* decomposition of adsorbed Rh(Me-amd)(CO)2 into Rh(CH3NC(CH3)NCH2)(CO)2* plus H* on rhodium ((111) facet) preloaded with 11.4 Al per square nanometre, 1.57 nm² cell, Me-amd: N,N'-dimethylacetamidinate: rev-vdW-DF2 (remark: the layer has a lower arrangement that the search missed; the surface itself rearranges; the search may have missed a lower arrangement of the layer) C-H distance in the transition state (breaking bond) 1.67 Å, magnitude of the transition state's imaginary frequency (rigid slab) 592 cm-1, net Bader charge on the adsorbate in the transition state -3.28 e, zero-point correction to the forward barrier -0.15 eV